Computed values

RPBE on rescaled rev-vdW-DF2 geometries predicts that W in place of one Ru atom 2.3 Å below the stepped Ru(10-15) surface (remark: the same calculation in rev-vdW-DF2 missed its lab check on pure metals) has a ΔE$_{sub}$ (W from W(s), Ru to Ru(s)) of -0.60 eV and a segregation energy E$_{seg}$ with respect to the same type of site at a depth of 3.9 Å (negative if this site is favoured) of -0.26 eV.
rev-vdW-DF2 gives Ti substituting for one Si atom at a depth of 0.5 Å in Si-terminated tetragonal MoSi$_2$(112) (Ti displaced from the lattice site after relaxation) (remark: this method missed its lab check on pure metals) a ΔE$_{sub}$ (Ti from Ti(s), Si to Si(s)) of 0.15 eV and a segregation energy E$_{seg}$ with respect to the same type of site at a depth of 4.4 Å (negative if this site is favoured) of -0.42 eV.
r2SCAN+rVV10 on rescaled rev-vdW-DF2 geometries predicts that In-substituted Mo(110) (one host atom replaced in the top layer) (remark: the same calculation in rev-vdW-DF2 missed its lab check on pure metals) has an In-on-Mo defect formation energy E$_f$ (chemical potentials: gas-phase InH$_3$ − 3/2 H$_2$ for In, elemental solid for Mo) of -3.36 eV and a segregation energy E$_{seg}$ with respect to the same type of site at a depth of 4.4 Å (negative if this site is favoured) of -2.16 eV.
rev-vdW-DF2 predicts that Ni(111) (FM state) with Al on one Ni site 4.0 Å deep (remark: this method missed its lab check on pure metals) has a substitution energy of Al for Ni relative to solid Al and ferromagnetic bulk Ni of -1.53 eV.
RPBE on rescaled rev-vdW-DF2 geometries gives one W-for-Si substitution 1.5 Å deep in CoSi$_2$(111) with Si termination (remark: the same calculation in rev-vdW-DF2 missed its lab check on pure metals; the thin clean slab is slightly more stable with its upper planes slid) a ΔE$_{sub}$ (W from W(s), Si to Si(s)) of 0.97 eV and a segregation energy E$_{seg}$ with respect to the same type of site at a depth of 6.1 Å (negative if this site is favoured) of 0.17 eV.
BEEF-vdW on rescaled rev-vdW-DF2 geometries gives Ag_Al in CoAl(110) (top surface layer, Al/Co-terminated) (remark: the same calculation in rev-vdW-DF2 missed its lab check on pure metals) a ΔE$_{sub}$ (Ag from Ag(s), Al to Al(s)) of 1.89 eV and a segregation energy E$_{seg}$ with respect to the same type of site at a depth of 4.1 Å (negative if this site is favoured) of -1.15 eV.
BEEF-vdW on rescaled rev-vdW-DF2 geometries gives a single Rh-for-Ni substitution 2.1 Å under the mixed Al–Ni termination of NiAl(110) (remark: the same calculation in rev-vdW-DF2 missed its lab check on pure metals) a substitution energy of Rh for Ni relative to solid Rh and ferromagnetic bulk Ni of -0.62 eV and a segregation energy E$_{seg}$ with respect to the same type of site at a depth of 4.2 Å (negative if this site is favoured) of 0.01 eV.
RPBE on rescaled rev-vdW-DF2 geometries gives the (112) slab of tetragonal WSi$_2$ with one Br atom substituted at the W site 3.1 Å below its Si-terminated surface (Br displaced from the lattice site after relaxation) (remark: the same calculation in rev-vdW-DF2 missed its lab check on pure metals; metastable, as a structure with a displaced host atom lies over 1 eV lower) a substitution energy of Br for W (Br referenced to gas-phase HBr minus ½ H$_2$, W to solid W) of 6.16 eV.
RPBE on rescaled rev-vdW-DF2 geometries gives one Sb atom filling a monovacancy 4.6 Å beneath the Nb(110) surface (remark: the same calculation in rev-vdW-DF2 missed its lab check on pure metals) a Sb-on-Nb defect formation energy E$_f$ (chemical potentials: gas-phase SbH$_3$ − 3/2 H$_2$ for Sb, elemental solid for Nb) of -1.76 eV.
BEEF-vdW on rescaled rev-vdW-DF2 geometries predicts that one As atom filling a single Co vacancy 0.1 Å beneath the Co/Si-terminated (100) facet of CoSi (remark: the same calculation in rev-vdW-DF2 missed its lab check on pure metals; the clean slab may be magnetic; metastable, as the impurity lies lower away from the site) has a ΔE for host + AsH$_3$(g) → host with As replacing one Co + 3/2 H$_2$(g) + Co(s, ferromagnetic) of -0.30 eV.
rev-vdW-DF2 predicts that Ni$_2$Si(100) (δ phase, Ni termination) with C on one top-plane Ni site (carbon atom shifts off its nominal site on relaxing, crystal axes b < a < c) (remark: this method missed its lab check on pure metals; the clean slab may be magnetic) has a ΔE$_{subst}$ with CH$_4$(g) → C + 2 H$_2$(g) as the C source and ferromagnetic Ni(s) as the Ni sink of 3.01 eV.
rev-vdW-DF2 predicts that Ni in place of one Rh atom 2.2 Å below the Rh(111) surface (remark: this method missed its lab check on pure metals) has a ΔE$_{subst}$ with ferromagnetic Ni(s) as source and Rh(s) as sink of 0.16 eV and a segregation energy E$_{seg}$ with respect to the same type of site at a depth of 4.3 Å (negative if this site is favoured) of -0.12 eV.
RPBE on rescaled rev-vdW-DF2 geometries predicts that Sb-substituted W(100) (one host atom replaced in the top layer) (remark: the same calculation in rev-vdW-DF2 missed its lab check on pure metals) has a Sb-on-W defect formation energy E$_f$ (chemical potentials: gas-phase SbH$_3$ − 3/2 H$_2$ for Sb, elemental solid for W) of -2.84 eV and a segregation energy E$_{seg}$ with respect to the same type of site at a depth of 4.6 Å (negative if this site is favoured) of -4.43 eV.
BEEF-vdW on rescaled rev-vdW-DF2 geometries gives one Mg-for-Si substitution 1.9 Å deep in TaSi$_2$(10$\bar{1}$2) with Si termination (remark: the same calculation in rev-vdW-DF2 missed its lab check on pure metals) a ΔE$_{sub}$ (Mg from Mg(s), Si to Si(s)) of 2.04 eV and a segregation energy E$_{seg}$ with respect to the same type of site at a depth of 4.2 Å (negative if this site is favoured) of 0.44 eV.
r2SCAN+rVV10 on rescaled rev-vdW-DF2 geometries gives one Cu-for-Si substitution 3.1 Å deep in PtSi(011) with Si termination (lattice parameters b < a < c) (remark: the same calculation in rev-vdW-DF2 missed its lab check on pure metals) a ΔE$_{sub}$ (Cu from Cu(s), Si to Si(s)) of 0.65 eV and a segregation energy E$_{seg}$ with respect to the same type of site at a depth of 5.1 Å (negative if this site is favoured) of 0.17 eV.
RPBE on rescaled rev-vdW-DF2 geometries gives Si-terminated C54-TiSi$_2$(111) with one Ti atom 1.8 Å below the surface replaced by Pd (a < b < c setting) (remark: the same calculation in rev-vdW-DF2 missed its lab check on pure metals; the clean surface is partly reconstructed) a ΔE$_{sub}$ (Pd from Pd(s), Ti to Ti(s)) of 1.19 eV and a segregation energy E$_{seg}$ with respect to the same type of site at a depth of 4.7 Å (negative if this site is favoured) of -0.37 eV.
BEEF-vdW on rescaled rev-vdW-DF2 geometries gives W-substituted Ir(111) (one host atom replaced in the top layer) (remark: the same calculation in rev-vdW-DF2 missed its lab check on pure metals) a ΔE$_{sub}$ (W from W(s), Ir to Ir(s)) of -0.67 eV and a segregation energy E$_{seg}$ with respect to the same type of site at a depth of 4.4 Å (negative if this site is favoured) of 0.57 eV.
r2SCAN+rVV10 on rescaled rev-vdW-DF2 geometries gives Br in place of one Al atom in the top plane of the Al/Ir-terminated IrAl(110) surface (Br relaxes off the site) (remark: the same calculation in rev-vdW-DF2 missed its lab check on pure metals) a substitution energy of Br for Al (Br referenced to gas-phase HBr minus ½ H$_2$, Al to solid Al) of 1.62 eV and a segregation energy E$_{seg}$ with respect to the same type of site at a depth of 4.4 Å (negative if this site is favoured) of -6.39 eV.
BEEF-vdW on rescaled rev-vdW-DF2 geometries predicts that F in place of one Cu atom 3.5 Å below the Al-terminated θ-CuAl2(001) surface (F relaxes off the site) (remark: the same calculation in rev-vdW-DF2 missed its lab check on pure metals) has a substitution energy of F for Cu (F referenced to gas-phase HF minus ½ H$_2$, Cu to solid Cu) of 0.83 eV.
BEEF-vdW on rescaled rev-vdW-DF2 geometries predicts that one Ge atom filling a single Al vacancy 4.9 Å beneath the Al/Sc-terminated (111) facet of Al$_3$Sc (remark: the same calculation in rev-vdW-DF2 missed its lab check on pure metals) has a ΔE$_{sub}$ (Ge from Ge(s), Al to Al(s)) of 0.12 eV.
RPBE on rescaled rev-vdW-DF2 geometries gives one Ta atom filling a monovacancy 2.2 Å beneath the Ti(0001) surface (remark: the same calculation in rev-vdW-DF2 missed its lab check on pure metals; magnetic, but relaxed without spin) a ΔE$_{sub}$ (Ta from Ta(s), Ti to Ti(s)) of 0.27 eV.
PBEsol on r2SCAN geometries gives Mo at an Ni site in a-Ni$_{55}$W$_{45}$ (averaged over the different sites) (remark: not checked against measurements; a learned potential made the glass) a substitution energy relative to bulk Mo and bulk Ni of 0.61 eV.
rev-vdW-DF2 gives a single Ag-for-Rh substitution 4.3 Å under the mixed Al–Rh termination of RhAl(110) (remark: this method missed its lab check on pure metals) a ΔE$_{sub}$ (Ag from Ag(s), Rh to Rh(s)) of 2.46 eV.
BEEF-vdW on rescaled rev-vdW-DF2 geometries gives B in place of one Si atom in the top plane of the Si-terminated NbSi2(10-12) surface (B relaxes off the site) (remark: the same calculation in rev-vdW-DF2 missed its lab check on pure metals) a B-on-Si defect formation energy E$_f$ (chemical potentials: gas-phase BH$_3$ − 3/2 H$_2$ for B, elemental solid for Si) of 0.24 eV and a segregation energy E$_{seg}$ with respect to the same type of site at a depth of 4.1 Å (negative if this site is favoured) of -0.55 eV.
r2SCAN+rVV10 on rescaled rev-vdW-DF2 geometries gives one Ta atom filling a single Mo vacancy 4.1 Å beneath the Si-terminated (110) facet of Mo$_3$Si (remark: the same calculation in rev-vdW-DF2 missed its lab check on pure metals) a ΔE$_{sub}$ (Ta from Ta(s), Mo to Mo(s)) of -0.22 eV.
RPBE on rescaled rev-vdW-DF2 geometries predicts that substitutional Pt at a top-layer Al site of the Al-terminated Al$_3$Ti(110) surface (remark: the same calculation in rev-vdW-DF2 missed its lab check on pure metals) has a ΔE$_{sub}$ (Pt from Pt(s), Al to Al(s)) of -0.94 eV and a segregation energy E$_{seg}$ with respect to the same type of site at a depth of 5.4 Å (negative if this site is favoured) of -0.10 eV.
RPBE on rescaled rev-vdW-DF2 geometries predicts that C in place of one Pd atom in the top plane of the Pd(111) surface (C relaxes off the site) (remark: the same calculation in rev-vdW-DF2 missed its lab check on pure metals) has a substitution energy of C for Pd (C referenced to gas-phase CH$_4$ minus 2 H$_2$, Pd to solid Pd) of 2.31 eV and a segregation energy E$_{seg}$ with respect to the same type of site at a depth of 4.5 Å (negative if this site is favoured) of -0.42 eV.
r2SCAN+rVV10 on rescaled rev-vdW-DF2 geometries predicts that As in place of one N atom in the top plane of the TiN(100) surface (As displaced from the lattice site after relaxation) (remark: the same calculation in rev-vdW-DF2 missed its lab check on pure metals) has a substitution energy (As taken from gaseous AsH3 minus 3/2 H2, N returned to gaseous NH3 minus 3/2 H2) of -0.61 eV.
rev-vdW-DF2 gives a single Ga-for-Si substitution 2.5 Å under the mixed Ni–Si termination of NiSi(111) (lattice parameters b < a < c) (remark: this method missed its lab check on pure metals) a Ga-on-Si defect formation energy E$_f$ (chemical potentials: gas-phase GaH$_3$ − 3/2 H$_2$ for Ga, elemental solid for Si) of -1.15 eV and a segregation energy E$_{seg}$ with respect to the same type of site at a depth of 4.9 Å (negative if this site is favoured) of 0.09 eV.
RPBE on rescaled rev-vdW-DF2 geometries predicts that C in place of one N atom in the top plane of the N-terminated ε-TaN(10-11) surface (remark: the same calculation in rev-vdW-DF2 missed its lab check on pure metals) has a substitution energy (C taken from gaseous CH4 minus 2 H2, N returned to gaseous NH3 minus 3/2 H2) of 2.63 eV.